Within GGA-PBEsol, a neutral C vacancy in SnSi3C2Ge2 [Fmm2] (32-atom cell) is found to have an electronic density of states near the Fermi level (within about 0.4 eV) of 0.264 states/eV per atom. La8P4S3 [No. 12] was studied in BEEF-vdW, where its electronic density of states near the Fermi level (within about 0.4 eV) equals 0.629 states/eV per atom. Within SG4, the Mo_Ti defect (14-fold site) in Ti10Sn7 [No. 162] (substitution level 1/20) is found to have an electronic density of states near the Fermi level (within about 0.4 eV) of 0.823 states/eV per atom. 2H-NbS2 was studied in optB88-vdW, where its electronic density of states near the Fermi level (within about 0.4 eV) equals 0.718 states/eV per atom.